{"compound": "interstitial Al in amorphous GeSe", "system": "+3 charge state, Fermi level at the middle of the gap, averaged over supercells using the most stable site in each", "method": "HSE06 on r²SCAN geometries", "remark": "not checked against measurements; a learned potential made the glass", "insertion energy relative to an isolated Al atom [eV]": -3.53}
{"compound": "zirconium disilicide", "space_group": "Cmcm, no. 63", "system": "interstitial oxygen atom (O_i), energetically preferred site, O with 1 Si and 1 Zr neighbors, referenced to O2 gas", "method": "RPBE on rescaled r²SCAN geometries", "remark": "not checked against measurements", "E_sol (no ZPE) [eV]": -0.88, "energy of dissolution (r2SCAN ZPVE included) [eV]": -0.84}
{"compound": "Ti3SiC2", "space_group": "P63/mmc", "system": "interstitial In", "method": "r²SCAN", "remark": "not checked against measurements; it pushes an atom of Si off its site", "dissolution energy of In, referenced to bulk In [eV]": 1.82}
{"compound": "palladium silicide", "space_group": "P-62m, no. 189", "system": "substitutional gold on the palladium site (AuPd), lowest of the nonequivalent sites, elemental-reference or zero-vacancy-energy bounds for the rich limits, equilibrium with other compounds disregarded", "method": "optB86b-vdW on r²SCAN geometries", "remark": "not checked against measurements", "defect formation energy of dissolved Au, Pd-rich chemical potentials, bulk Au reference [eV]": 0.89, "defect formation energy of dissolved Au, Si-rich chemical potentials, bulk Au reference [eV]": -0.12}
{"compound": "ScAl", "space_group": "Pm-3m, no. 221", "system": "substitutional platinum on the aluminum site (PtAl)", "method": "r²SCAN", "remark": "not checked against measurements", "Pt impurity formation energy, referenced to bulk Pt and bulk Al [eV]": -1.40}
{"compound": "tantalum nitride", "space_group": "P-62m, no. 189", "system": "one C atom captured by the Ta monovacancy, the lowest of the inequivalent Ta sites, C next to 1 N, host N displaced off the lattice sites, including the vacancy's formation, C taken from CH4 with release of H2, removed Ta referred to the pure element", "method": "r²SCAN+rVV10 on rescaled r²SCAN geometries", "remark": "not checked against measurements; a site further from the vacancy may bind it more", "E_sol (no ZPE) [eV]": 7.28, "energy of dissolution (r2SCAN ZPVE included) [eV]": 6.74}
{"compound": "niobium nitride", "space_group": "P-6m2, no. 187", "system": "one C atom captured by the Nb monovacancy, C in 1-fold N coordination, displaced host N, vacancy-formation cost included, C sourced from CH4 → H2 release, removed Nb to elemental Nb", "method": "PBEsol on rescaled r²SCAN geometries", "remark": "not checked against measurements", "E_sol (no ZPE) [eV]": 7.92, "energy of dissolution (r2SCAN ZPVE included) [eV]": 7.41}
{"compound": "iridium oxide", "space_group": "P4_2/mnm, no. 136", "system": "substitutional silicon on the iridium site (SiIr), rich limits from the elemental reference phases or the onset of spontaneous vacancy formation, neglecting secondary compound phases", "method": "RPBE on r²SCAN geometries", "remark": "not checked against measurements", "defect formation energy of dissolved Si, Ir-rich chemical potentials, bulk Si reference [eV]": -4.22, "defect formation energy of dissolved Si, O-rich chemical potentials, bulk Si reference [eV]": -6.04}
{"compound": "molybdenum monocarbide", "space_group": "P-6m2, no. 187", "system": "one F atom captured by the Mo monovacancy, F at Mo vacancy, 5 Mo and 4 C neighbours, host C displaced off lattice sites, vacancy formation included, F2 gas and elemental Mo references", "method": "r²SCAN", "remark": "not checked against measurements", "E_sol (no ZPE) [eV]": 4.02, "solution energy E_sol including zero-point energy [eV]": 4.05}
{"compound": "WN", "space_group": "Pm-3m", "system": "interstitial Hf", "method": "PBEsol on r²SCAN geometries", "remark": "not checked against measurements", "dissolution energy of Hf, referenced to bulk Hf [eV]": -1.63}
{"compound": "Au_i in a-SiN:H ([H] = 20 at.%)", "system": "+3 charge state, Fermi level at the middle of the gap, averaged over supercells using the most stable site in each", "method": "PBEsol on r²SCAN geometries", "remark": "not checked against measurements; the glass is a bond-switching model; the guest binds to a flaw of the glass in some cells", "heat of solution relative to bulk Au [eV]": 5.41, "insertion energy relative to an isolated Au atom [eV]": 1.67}
{"compound": "Ti_i in a-SiN:H ([H] = 20 at.%)", "system": "charge state q = 0, lowest-energy site per supercell, averaged over supercells", "method": "PBEsol on r²SCAN geometries", "remark": "not checked against measurements; the glass is a bond-switching model; this method may prefer other sites", "heat of solution relative to bulk Ti [eV]": 0.05, "insertion energy relative to an isolated Ti atom [eV]": -5.78}
{"compound": "trimolybdenum silicide", "space_group": "Pm-3n, no. 223", "system": "substitutional indium on the molybdenum site (InMo), rich limits from the elemental reference phases or the onset of spontaneous vacancy formation, neglecting secondary compound phases", "method": "PBEsol on r²SCAN geometries", "remark": "not checked against measurements", "defect formation energy of dissolved In, Mo-rich chemical potentials, bulk In reference [eV]": 3.27, "defect formation energy of dissolved In, Si-rich chemical potentials, bulk In reference [eV]": 2.78}
{"compound": "TiAlN2", "space_group": "I4_1/amd, no. 141", "system": "one S atom captured by the Al monovacancy, S coordinated by 2 N, one Ti_Al antisite, vacancy formation included, S from H2S releasing H2, removed Al referenced to elemental Al", "method": "RPBE on rescaled r²SCAN geometries", "remark": "not checked against measurements", "E_sol (no ZPE) [eV]": 5.88, "energy of dissolution (r2SCAN ZPVE included) [eV]": 5.82}
{"compound": "tantalum disilicide", "space_group": "P6_222, no. 180", "system": "substitutional tin on the silicon site (SnSi), rich limits from the elemental reference phases or the onset of spontaneous vacancy formation, neglecting secondary compound phases", "method": "optB86b-vdW on r²SCAN geometries", "remark": "not checked against measurements", "defect formation energy of dissolved Sn, Ta-rich chemical potentials, bulk Sn reference [eV]": 1.00, "defect formation energy of dissolved Sn, Si-rich chemical potentials, bulk Sn reference [eV]": 1.68}
{"compound": "extra Y atom in organosilicate glass (SiCOH) with CH2 as a quarter of its bridges", "system": "+1 charge state, Fermi level at the middle of the gap, averaged over supercells using the most stable site in each", "method": "HSE06 on r²SCAN geometries", "remark": "not checked against measurements; the glass is a bond-switching model", "insertion energy relative to an isolated Y atom [eV]": -4.47}
{"compound": "AuAl2", "space_group": "Fm-3m", "system": "interstitial P, most stable site, P takes a site of Au and pushes that atom out, P next to 8 Al, host Au displaced off the lattice sites, P taken from PH3 with release of H2", "method": "r²SCAN", "remark": "not checked against measurements; the lowest interstitial has a host atom off its site, which may take a high barrier to reach; in the undisturbed crystal it would dissolve less, bind to vacancies more strongly and perhaps move faster", "E_sol (no ZPE) [eV]": 1.75, "solution energy E_sol including zero-point energy [eV]": 1.55}
{"compound": "Ti2AlN", "space_group": "P6_3/mmc, no. 194", "system": "substitutional iron on the nitrogen site (FeN)", "method": "optB86b-vdW on r²SCAN geometries", "remark": "not checked against measurements", "solution energy of Fe relative to bulk Fe and N2 [eV]": 7.33}
{"compound": "dinickel silicide", "space_group": "Pnma, no. 62", "system": "substitutional germanium on the silicon site (GeSi)", "method": "PBEsol on r²SCAN geometries", "remark": "not checked against measurements", "Ge impurity formation energy, referenced to bulk Ge and bulk Si [eV]": 0.84}
{"compound": "added rhodium atom in amorphous SiO2 of normal density made by bond switching", "system": "+2 charge state, Fermi level at the middle of the gap, averaged over supercells using the most stable site in each", "method": "DD-PBE0 on r²SCAN geometries", "remark": "not checked against measurements; the glass is a bond-switching model", "insertion energy relative to an isolated Rh atom [eV]": 0.05}
{"compound": "copper dialuminide", "space_group": "I4/mcm, no. 140", "system": "substitutional rhenium on the aluminum site (ReAl), rich limits from the elemental reference phases or the onset of spontaneous vacancy formation, neglecting secondary compound phases", "method": "r²SCAN", "remark": "not checked against measurements", "defect formation energy of dissolved Re, Cu-rich chemical potentials, bulk Re reference [eV]": 0.70, "defect formation energy of dissolved Re, Al-rich chemical potentials, bulk Re reference [eV]": 0.94}
{"compound": "Mo3Al", "space_group": "Pm-3n, no. 223", "system": "substitutional chromium on the molybdenum site (CrMo)", "method": "PBEsol on r²SCAN geometries", "remark": "not checked against measurements", "Cr impurity formation energy, referenced to bulk Cr and bulk Mo [eV]": 0.47}
{"compound": "tantalum carbide", "space_group": "Fm-3m, no. 225", "system": "substitutional osmium on the tantalum site (OsTa)", "method": "r²SCAN", "remark": "not checked against measurements", "Os impurity formation energy, referenced to bulk Os and bulk Ta [eV]": 3.93}
{"compound": "TiTaN2", "space_group": "I41/amd", "system": "Pt on Ta's site, an ordered alloy", "method": "RPBE on r²SCAN geometries", "remark": "not checked against measurements", "Pt impurity formation energy, referenced to bulk Pt and bulk Ta [eV]": 4.19}